{"formula": "Hg2ZnMgS4", "sg": "Cm, no. 8", "xc": "r2SCAN", "CBM effective mass [m_0]": 0.13}
{"formula": "Mg4Nb2PdAu5", "sg": "I4/mmm", "xc": "PET-OMat-S (machine-learned potential)", "cell volume per atom [Å³/atom]": 17.5}
{"formula": "VHf3C2N2", "sg": "P4mm, no. 99", "xc": "PBEsol", "remark": "doubtful: two programs disagree under PBEsol", "spin polarization near EF [%]": 21.18, "maximum site-projected spin moment [μ_B]": 0.339}
{"formula": "AlAgZr2", "sg": "P4/mmm, no. 123", "case": "uniaxial strain ε = +1% along [110]", "xc": "r²SCAN+SOC", "Fermi velocity averaged over the Fermi surface [10⁵ m/s]": 3.600, "E_strained − E_unstrained [meV atom⁻¹]": 0.632, "axial stress under uniaxial loading (tensile positive) [GPa]": 1.043}
{"formula": "Ruddlesden-Popper Fe2Sr3O6", "sg": "I4/mmm, no. 139", "case": "[001]–[110] shear strain: +1.5%", "xc": "PET-OMat-S (machine-learned potential)", "remark": "not the ground state; without LO-TO splitting", "ω_max(Γ) [1/cm]": 626}
{"formula": "Ti6Ga2C", "sg": "P4/mmm", "case": "+1% uniaxial strain along [001]", "xc": "r2SCAN", "near-Fermi-level density of states (DOS, window half-width ≈ 0.2 eV) [states/eV per atom]": 0.948, "E_strained − E_unstrained [meV atom⁻¹]": 0.726, "axial stress under uniaxial loading (tensile positive) [GPa]": 1.504}
{"formula": "ZnPtIrMg", "sg": "F-43m, no. 216", "xc": "MACE-MPA-0 (machine-learned potential)", "wavenumber of the lowest-lying optical phonon at the Brillouin zone centre (negative if imaginary) [1/cm]": 127.4}
{"formula": "SnPbSc2O6", "sg": "R3, no. 146", "case": "(0001) in-plane biaxial strain of +2%", "xc": "SG4", "computed band-gap energy [eV]": 2.13}
{"formula": "HfLi2Br2I4", "sg": "C2/m, no. 12", "xc": "HSE06", "cell volume per atom [Å³/atom]": 38.7}
{"formula": "Sr4BaN2O2", "sg": "C2/m, no. 12", "xc": "PBEsol", "remark": "doubtful", "mean electronic dielectric constant ε∞": 6.366, "orientationally averaged refractive index in the long-wavelength limit": 2.523}
{"formula": "Al2GaCuIr2Ti3", "sg": "Amm2, no. 38", "xc": "r2SCAN", "E_form [eV/atom]": -0.75}
{"formula": "Mg2Au2Y", "sg": "I4/mmm, no. 139", "xc": "PBEsol", "near-Fermi-level density of states (DOS, window half-width ≈ 0.2 eV) [states/eV per atom]": 0.517, "elastic stiffness coefficient c11 [GPa]": 80.76, "elastic stiffness coefficient c12 [GPa]": 82.69, "elastic stiffness coefficient c13 [GPa]": 66.53, "elastic stiffness coefficient c33 [GPa]": 142.7, "elastic stiffness coefficient c44 [GPa]": 24.70}
{"formula": "PtHfO4", "sg": "I4_1md, no. 109", "xc": "WC", "cell volume per atom [Å³/atom]": 11.7}
{"formula": "Mg2Cd4STe5", "sg": "P3m1, no. 156", "xc": "HSE06", "cell volume per atom [Å³/atom]": 32.9}
{"formula": "TiNiAgAl", "sg": "F-43m", "case": "at 8 GPa", "xc": "PBEsol", "wavenumber of the lowest-lying optical phonon at the Brillouin zone centre (negative if imaginary) [1/cm]": 124.6}
{"formula": "SrTaO3", "sg": "P4/mbm", "xc": "LDA", "cell volume per atom [Å³/atom]": 12.6}
{"formula": "Al2CaB2O7", "sg": "R32, no. 155", "xc": "r2SCAN", "remark": "without LO-TO splitting", "ω_max(Γ) [1/cm]": 1288}
{"formula": "In2Mg2O5", "sg": "R3m, no. 160", "case": "uniaxial strain ε = -1.5% along [0001]", "xc": "HSE06", "computed lowest direct band-gap energy E_dir [eV]": 3.140}
{"formula": "ZnAgCaSi2", "sg": "I-4m2, no. 119", "case": "(001) in-plane biaxial strain of +1.5%", "xc": "HSEsol", "remark": "without LO-TO splitting", "ω_max(Γ) [1/cm]": 473}
{"formula": "HfSr2Te4", "sg": "Pbam, no. 55", "xc": "r2SCAN", "remark": "without LO-TO splitting", "ω_max(Γ) [1/cm]": 165}
{"formula": "PdRb2AsP", "sg": "P2_1/m, no. 11", "xc": "r2SCAN", "remark": "doubtful", "CBM effective mass [m_0]": 0.89}
{"formula": "Al6CuBa", "sg": "P4/mmm, no. 123", "xc": "SOGGA", "wavenumber of the lowest-lying optical phonon at the Brillouin zone centre (negative if imaginary) [1/cm]": 90.17}
{"formula": "VWSi2C4", "sg": "P3m1", "xc": "PBEsol+DMFT", "maximum PM-phase persistent d-shell moment [μ_B]": 0.083, "max. instantaneous d moment [μ_B]": 1.675, "quasiparticle mass enhancement factor m*/mb": 1.053}
{"formula": "AgInLa4S8", "sg": "F-43m, no. 216", "xc": "PBEsol", "CBM effective mass [m_0]": 0.21}
{"formula": "SnHf2Se6", "sg": "P-3m1, no. 164", "xc": "MGGAC", "computed lowest direct band-gap energy E_dir [eV]": 1.855}
{"formula": "SrBaH3Cl", "sg": "C2/m, no. 12", "xc": "r2SCAN", "E_form [eV/atom]": -1.23}
{"formula": "Y3Cu2Ag", "sg": "P4/mmm", "case": "on the lattice of Y3Au2Ag", "xc": "r2SCAN", "ρ(300 K) [μΩ cm]": 29.5}
{"formula": "AlCaSr", "sg": "P4/nmm, no. 129", "xc": "AM05", "near-Fermi-level density of states (DOS, window half-width ≈ 0.2 eV) [states/eV per atom]": 1.006}
{"formula": "Ba3SSe2", "sg": "P-3m1, no. 164", "case": "in the Pb3SSe2 lattice", "xc": "GW (G₀W₀@HSE06)", "computed band-gap energy [eV]": 3.01}
{"formula": "MgAl2Se4", "sg": "I-42m", "xc": "HSE12", "computed band-gap energy [eV]": 3.48}
{"formula": "argutite (germanium oxide)", "xc": "PBEsol on HSE06 bands+SOC", "mean mobility of electrons over crystal directions at 300 K [cm² V⁻¹ s⁻¹]": 430.3, "mobility of electrons within the basal plane at T = 300 K [cm² V⁻¹ s⁻¹]": 378.5, "electron mobility parallel to c at 300 K [cm² V⁻¹ s⁻¹]": 534.1, "electron mobility along the stress direction at 300 K [cm² V⁻¹ s⁻¹]": 534.1, "average electron mobility perpendicular to the stress at 300 K [cm² V⁻¹ s⁻¹]": 378.5}
{"formula": "Ga3NPAs", "sg": "Cm", "xc": "BEEF-vdW", "near-Fermi-level density of states (DOS, window half-width ≈ 0.4 eV) [states/eV per atom]": 0.033}